Computed values

3R-MoSSe (R3m), sheet, 2 layers; r2SCAN+rVV10 (remark: doubtful); E_vac − E_CBM 4.98 eV